First-principles data

Compound, System, Theory, Remark, Result
neutral Ne atom interacting with a neutral Mg atom in vacuum, "lowest electronic state found, classical scattering, repulsive part of the potential, vs. center-of-mass energy", scalar-relativistic ωB97M-V, not checked against measurements, momentum-transfer cross section (at 100 eV) 2.27 Å²; momentum-transfer cross section (at 300 eV) 1.16 Å²; momentum-transfer cross section (at 1000 eV) 0.465 Å²; momentum-transfer cross section (at 3000 eV) 0.185 Å²
an isolated pair of neutral Ca and Rb atoms, "lowest electronic state found, classical scattering by the repulsive part of the potential, by centre-of-mass energy", scalar-relativistic Hartree-Fock, not checked against measurements, momentum-transfer cross section (at 100 eV) 4.70 Å²; momentum-transfer cross section (at 300 eV) 2.62 Å²; momentum-transfer cross section (at 1000 eV) 1.25 Å²; momentum-transfer cross section (at 3000 eV) 0.597 Å²
neutral Y atom interacting with a neutral Ru atom in vacuum, "lowest electronic state found, classical scattering, repulsive part of the potential, vs. center-of-mass energy", scalar-relativistic ωB97M-V, not checked against measurements, momentum-transfer cross section (at 100 eV) 4.43 Å²; momentum-transfer cross section (at 300 eV) 2.98 Å²; momentum-transfer cross section (at 1000 eV) 1.72 Å²; momentum-transfer cross section (at 3000 eV) 0.902 Å²
neutral Ni atom interacting with a neutral Pt atom in vacuum, "lowest electronic state found, classical scattering, repulsive part of the potential, vs. center-of-mass energy", scalar-relativistic r²SCAN, not checked against measurements, momentum-transfer cross section (at 100 eV) 4.25 Å²; momentum-transfer cross section (at 300 eV) 2.77 Å²; momentum-transfer cross section (at 1000 eV) 1.61 Å²; momentum-transfer cross section (at 3000 eV) 0.909 Å²
neutral K atom interacting with a neutral Rb atom in vacuum, "lowest electronic state found, classical scattering, repulsive part of the potential, vs. center-of-mass energy", scalar-relativistic PBE0, not checked against measurements, momentum-transfer cross section (at 100 eV) 4.59 Å²; momentum-transfer cross section (at 300 eV) 2.58 Å²; momentum-transfer cross section (at 1000 eV) 1.22 Å²; momentum-transfer cross section (at 3000 eV) 0.584 Å²
neutral Cl atom interacting with a neutral Ge atom in vacuum, "lowest electronic state found, classical scattering, repulsive part of the potential, vs. center-of-mass energy", scalar-relativistic Hartree-Fock, not checked against measurements, momentum-transfer cross section (at 100 eV) 3.60 Å²; momentum-transfer cross section (at 300 eV) 2.05 Å²; momentum-transfer cross section (at 1000 eV) 1.03 Å²; momentum-transfer cross section (at 3000 eV) 0.495 Å²
an isolated pair of neutral Ne and Sr atoms, "lowest electronic state found, classical scattering by the repulsive part of the potential, by centre-of-mass energy", scalar-relativistic LDA, not checked against measurements, momentum-transfer cross section (at 100 eV) 3.11 Å²; momentum-transfer cross section (at 300 eV) 1.78 Å²; momentum-transfer cross section (at 1000 eV) 0.880 Å²; momentum-transfer cross section (at 3000 eV) 0.395 Å²
an isolated pair of neutral Si and Pd atoms, "lowest electronic state found, classical scattering by the repulsive part of the potential, by centre-of-mass energy", scalar-relativistic CCSD(T), "not checked against measurements; less sure, as one determinant describes the pair poorly", momentum-transfer cross section (at 300 eV) 2.27 Å²; momentum-transfer cross section (at 1000 eV) 1.15 Å²; momentum-transfer cross section (at 3000 eV) 0.553 Å²
an isolated pair of neutral Na and K atoms, "lowest electronic state found, classical scattering by the repulsive part of the potential, by centre-of-mass energy", scalar-relativistic Hartree-Fock, not checked against measurements, momentum-transfer cross section (at 100 eV) 2.99 Å²; momentum-transfer cross section (at 300 eV) 1.50 Å²; momentum-transfer cross section (at 1000 eV) 0.686 Å²; momentum-transfer cross section (at 3000 eV) 0.278 Å²
neutral Ar atom interacting with a neutral Sr atom in vacuum, "lowest electronic state found, classical scattering, repulsive part of the potential, vs. center-of-mass energy", scalar-relativistic PBE0, not checked against measurements, momentum-transfer cross section (at 100 eV) 4.51 Å²; momentum-transfer cross section (at 300 eV) 2.55 Å²; momentum-transfer cross section (at 1000 eV) 1.21 Å²; momentum-transfer cross section (at 3000 eV) 0.578 Å²
neutral F atom interacting with a neutral Sn atom in vacuum, "lowest electronic state found, classical scattering, repulsive part of the potential, vs. center-of-mass energy", scalar-relativistic ωB97M-V, not checked against measurements, momentum-transfer cross section (at 100 eV) 3.24 Å²; momentum-transfer cross section (at 300 eV) 1.92 Å²; momentum-transfer cross section (at 1000 eV) 0.947 Å²; momentum-transfer cross section (at 3000 eV) 0.439 Å²
neutral Ti atom interacting with a neutral Tc atom in vacuum, "lowest electronic state found, classical scattering, repulsive part of the potential, vs. center-of-mass energy", scalar-relativistic LDA, not checked against measurements, momentum-transfer cross section (at 100 eV) 3.49 Å²; momentum-transfer cross section (at 300 eV) 2.32 Å²; momentum-transfer cross section (at 1000 eV) 1.33 Å²; momentum-transfer cross section (at 3000 eV) 0.673 Å²
neutral H atom interacting with a neutral Sn atom in vacuum, "lowest electronic state found, classical scattering, repulsive part of the potential, vs. center-of-mass energy", scalar-relativistic ωB97M-V, not checked against measurements, momentum-transfer cross section (at 100 eV) 1.14 Å²; momentum-transfer cross section (at 300 eV) 0.539 Å²; momentum-transfer cross section (at 1000 eV) 0.200 Å²; momentum-transfer cross section (at 3000 eV) 0.0640 Å²
neutral Kr atom interacting with a neutral Au atom in vacuum, "lowest electronic state found, classical scattering, repulsive part of the potential, vs. center-of-mass energy", scalar-relativistic MP2, not checked against measurements, momentum-transfer cross section (at 100 eV) 5.09 Å²; momentum-transfer cross section (at 300 eV) 3.32 Å²; momentum-transfer cross section (at 1000 eV) 1.91 Å²; momentum-transfer cross section (at 3000 eV) 1.05 Å²
neutral Zn atom interacting with a neutral Tc atom in vacuum, "lowest electronic state found, classical scattering, repulsive part of the potential, vs. center-of-mass energy", scalar-relativistic MP2, not checked against measurements, momentum-transfer cross section (at 100 eV) 4.11 Å²; momentum-transfer cross section (at 300 eV) 2.56 Å²; momentum-transfer cross section (at 1000 eV) 1.41 Å²; momentum-transfer cross section (at 3000 eV) 0.771 Å²
neutral P atom interacting with a neutral V atom in vacuum, "lowest electronic state found, classical scattering, repulsive part of the potential, vs. center-of-mass energy", scalar-relativistic MP2, "not checked against measurements; less sure, as one determinant describes the pair poorly", momentum-transfer cross section (at 100 eV) 3.08 Å²; momentum-transfer cross section (at 300 eV) 1.85 Å²; momentum-transfer cross section (at 1000 eV) 0.857 Å²; momentum-transfer cross section (at 3000 eV) 0.382 Å²